Computed values

[DFT (PBEsol)] Pt (platinum) (space group #225), In on Pt's site at the 1/2⟨110⟩ 60° dislocation, 1/2⟨110⟩(111) slip system, dislocation line along ⟨110⟩, one defect every 8.3 Å along the dislocation: In nearest-neighbour distance in bulk = 2.77 angstrom, Löwdin partial charge of In in bulk material = -0.66 e